Crystal & Symmetry & Case & Method & Result \\
\hline
WTaC & #156 & (11$\bar{2}$0) surface, 7.7-Å-thick slab & PBEsol & density of states within about 0.2 eV of the Fermi level 0.720 states/eV per atom \\
Al$_2$NiTi & #139 & - & LDA & density of states within about 0.2 eV of the Fermi level 1.089 states/eV per atom; mean Fermi velocity 1.982 10⁵ m/s; largest spin moment on one atom 0.000 μB \\